DFT results

Formula & System & Theory & Remark & Result \\
\hline
MoOCl$_4$ on O/Mo(110) at an O precoverage of 5.3 atoms/nm² & simulation cell of 1.12 nm² in the surface plane & rev-vdW-DF2 & the layer rearranges into a higher form than its reference, and a lower one may exist; an adsorbed state may be short-lived; it may split as it lands & d$_{min}$(Mo_ads-Mo_surf) 2.60 Å; closest Cl(ads)–Mo(surf) contact 2.53 Å; closest O(ads)–Mo(surf) contact 2.11 Å; longest Mo–Cl bond in the adsorbed species 2.70 Å; intramolecular Mo–O bond length of the adsorbed species 2.12 Å \\
Mo(HF)(NH)F3 adsorbed on Mo/N-terminated β-Mo2N(001) & - & rev-vdW-DF2 & - & d$_{min}$(Mo_ads-Mo_surf) 2.78 Å; closest F(ads)–Mo(surf) contact 2.11 Å; closest N(ads)–Mo(surf) contact 2.04 Å; longest Mo–F bond in the adsorbed species 2.49 Å; intramolecular F–H bond length of the adsorbed species 0.95 Å; intramolecular Mo–N bond length of the adsorbed species 1.85 Å \\